Calculated properties

orthorhombic dinickel silicide in Pnma, interstitial chlorine diffusion, ∥ [010], fastest axis
functional: r2SCAN+rVV10 + harmonic transition-state theory on rescaled r2SCAN geometries and vibrations
remark: not checked against measurements; the small cell strains the interstitial, raising its energy; the small cell strains the saddle, raising its energy; an unconverged hop may be higher; most of the impurity would be trapped at vacancies, so a measured diffusivity would be lower
log₁₀ D (D in m²/s) at 100 °C: -15.0
log₁₀ D (D in m²/s) at 400 °C: -11.1
log₁₀ D (D in m²/s) at 800 °C: -9.4
activation energy for diffusion from the Arrhenius slope at 400 °C: 0.64 eV
log₁₀ of the diffusivity prefactor in m²/s at 400 °C: -6.4

NiSi in Pnma, O migration by the interstitial mechanism, in the fastest direction, along [010]
functional: PBEsol + harmonic transition-state theory on rescaled r2SCAN geometries and vibrations
remark: not checked against measurements
log₁₀ D (D in m²/s) at 100 °C: -12.2
log₁₀ D (D in m²/s) at 400 °C: -9.7
log₁₀ D (D in m²/s) at 800 °C: -8.7
activation energy for diffusion from the Arrhenius slope at 400 °C: 0.39 eV
log₁₀ of the diffusivity prefactor in m²/s at 400 °C: -6.7

cubic cobalt disilicide in Fm-3m, interstitial helium diffusion, along the migration path, He displaces a host Co atom and occupies its site
functional: r2SCAN+rVV10 + harmonic transition-state theory on rescaled r2SCAN geometries and vibrations
remark: not checked against measurements; one saddle of the network is mostly a move of host atoms, with an assumed prefactor
log₁₀ D (D in m²/s) at 100 °C: -39.0
log₁₀ D (D in m²/s) at 400 °C: -24.1
log₁₀ D (D in m²/s) at 800 °C: -17.2
activation energy for diffusion from the Arrhenius slope at 400 °C: 2.48 eV
log₁₀ of the diffusivity prefactor in m²/s at 400 °C: -5.5

trigonal ditungsten carbide in P-31m, interstitial oxygen diffusion, fast-diffusion direction, parallel to the (001) plane
functional: PBEsol + harmonic transition-state theory on rescaled r2SCAN geometries and vibrations
remark: not checked against measurements; most of the impurity would be trapped at vacancies, so a measured diffusivity would be lower
log₁₀ D (D in m²/s) at 100 °C: -17.5
log₁₀ D (D in m²/s) at 400 °C: -12.7
log₁₀ D (D in m²/s) at 800 °C: -10.5
activation energy for diffusion from the Arrhenius slope at 400 °C: 0.80 eV
log₁₀ of the diffusivity prefactor in m²/s at 400 °C: -6.7

hexagonal AlTa2C in P63/mmc, interstitial boron diffusion, B on the C site with that C atom displaced, slowest direction, along [001]
functional: r2SCAN + harmonic transition-state theory
remark: not checked against measurements; the lowest interstitial has a host atom off its site, which may take a high barrier to reach; in the undisturbed crystal it would dissolve less, bind to vacancies more strongly and perhaps move faster; most of the impurity would be trapped at vacancies, so a measured diffusivity would be lower; reaching this path from the most stable site may cost more
log₁₀ D (D in m²/s) at 100 °C: -66.8
log₁₀ D (D in m²/s) at 400 °C: -39.6
log₁₀ D (D in m²/s) at 800 °C: -27.0
activation energy for diffusion from the Arrhenius slope at 400 °C: 4.52 eV
log₁₀ of the diffusivity prefactor in m²/s at 400 °C: -5.8

cubic tantalum in Im-3m, interstitial helium diffusion
functional: PBEsol + harmonic transition-state theory on rescaled r2SCAN geometries and vibrations
remark: not checked against measurements; rough, as the barrier is comparable to kT
log₁₀ D (D in m²/s) at 100 °C: -8.5
log₁₀ D (D in m²/s) at 400 °C: -7.9
log₁₀ D (D in m²/s) at 800 °C: -7.6
activation energy for diffusion from the Arrhenius slope at 400 °C: 0.10 eV
log₁₀ of the diffusivity prefactor in m²/s at 400 °C: -7.1

hexagonal tungsten carbide in P-6m2, interstitial fluorine diffusion, F kicks out C and occupies its site en route, parallel to [001], the direction of fastest transport
functional: RPBE + harmonic transition-state theory on rescaled r2SCAN geometries and vibrations
remark: not checked against measurements; a lower path may have been missed; most of the impurity would be trapped at vacancies, so a measured diffusivity would be lower
log₁₀ D (D in m²/s) at 100 °C: -49.2
log₁₀ D (D in m²/s) at 400 °C: -29.7
log₁₀ D (D in m²/s) at 800 °C: -20.6
activation energy for diffusion from the Arrhenius slope at 400 °C: 3.24 eV
log₁₀ of the diffusivity prefactor in m²/s at 400 °C: -5.4

cubic rhodium aluminide in Pm-3m, interstitial iodine diffusion
functional: r2SCAN + harmonic transition-state theory
remark: not checked against measurements; the small cell strains the interstitial, raising its energy; the small cell strains the saddle, raising its energy; most of the impurity would be trapped at vacancies, so a measured diffusivity would be lower
log₁₀ D (D in m²/s) at 100 °C: -17.0
log₁₀ D (D in m²/s) at 400 °C: -12.6
log₁₀ D (D in m²/s) at 800 °C: -10.6
activation energy for diffusion from the Arrhenius slope at 400 °C: 0.73 eV
log₁₀ of the diffusivity prefactor in m²/s at 400 °C: -7.2